DFT results

Calculations on BaMgOPo (P6$_{3}$mc, no. 186) (under biaxial strain of +2% in the (0001) plane) with LDA yield a volume per atom of 27.7 Å3/atom.
Calculations on InGaAs2O8 (Immm) with HISS yield a volume per atom of 10.0 Å3/atom.
With r²SCAN, we obtain for Ir$_{3}$Zn (Pmmm, no. 47) an electronic density of states near the Fermi level (within about 0.2 eV) of 0.800 states/eV per atom, a mean magnitude of the group velocity on the Fermi surface of 3.908 10⁵ m/s, a ħω_p (directional average) of 5.693 eV and a direction-averaged ρλ of 7.858 10⁻¹⁶ Ω m².
With HSE06, we obtain for strontium aluminum niobate (Fm-3m, no. 225) (ε = +4.5% along [111], all other strain components zero) a calculated energy band gap of 4.31 eV.